Calculated properties

crystal & symmetry & case & method & remark & result \\
\hline
YC$_{6}$ & P6$_{3}$/mmc & neutral Y vacancy (V$_{\mathrm{Y}}$), 42-atom supercell, C-rich conditions & GGA-PBEsol & - & formation energy 0.3 eV \\
TiSiC2 & P63mc & (10-10) surface, 14.0 Å film & GGA-PBE & - & calculated smallest direct gap 0.534 eV \\
In$_{4}$NP$_{2}$As & R3m & - & RPBE & - & calculated band gap 0.0 eV \\
Pt$_{3}$PdGe$_{2}$Si$_{2}$ & Pm & - & LDA (VWN) & - & density of states within about 0.4 eV of the Fermi level 0.271 states/eV per atom \\
AuIn$_{4}$ & Ccce & - & DFT-LDA & - & density of states within about 0.4 eV of the Fermi level 0.419 states/eV per atom \\
ordered Cd$_{0.25}$Zn$_{0.75}$S$_{0.75}$Se$_{0.25}$ & Cm & neutral Zn-on-Cd antisite (Zn$_{\mathrm{Cd}}$), +1.6% biaxial epitaxial strain on (001) (ordered-phase indexing), 32-atom simulation cell, elemental phases as reference & r²SCAN & - & formation energy -0.2 eV \\
ordered MgS$_{0.5}$Te$_{0.5}$ & Pmn2$_{1}$ & - & GGA-PBEsol & - & highest zone-centre vibration of the computed cell 337.5 cm⁻¹ \\
ordered Na$_{0.25}$Li$_{0.75}$F & Pm$\bar{3}$m & - & r²SCAN & - & highest zone-centre vibration of the computed cell 490.4 cm⁻¹; energy of mixing from LiF and NaF in the Fm-3m structure 73.75 meV/atom \\
TaNb$_{2}$C$_{3}$ & P$\bar{3}$m1 & (10$\bar{1}$0) slab, 8.2 Å thin film & PET-OMat-S (machine-learned potential) & - & surface energy 2.9 J/m² \\
Bi4S3Te3 & Cm & - & PBE+D3(BJ) & doubtful & electron effective mass 0.32 electron masses \\
CdHg$_{2}$Te$_{3}$ & Imm2 & - & GGA-PBEsol & - & formation energy -0.2 eV per atom \\
CdNiCl$_{4}$ & C2/m & isolated sheet, 2-layer & HSEsol & - & ionization energy 8.6 eV \\